We ran HSE06 on Ca2GaIrO6 in P21/c and found that its computed E_g is 1.45 eV.
When KNa2MnBr6 in P1 is calculated with r2SCAN+U+rVV10, the electron effective mass along an axis tilted 5 degrees from [110] is 5.4 mₑ, the electron effective mass along an axis tilted 20 degrees from [1−1−1] is 11 mₑ and the electron effective mass along an axis tilted 23 degrees from [1−11] is 35 mₑ.
We ran r2SCAN on HfNiZn5 in P4/mmm and found that its average interband ε₂ between 800 and 2500 nm is 33.
When Pt4CuGa in C2/m is calculated with r2SCAN, the bulk elastic modulus is 233 GPa.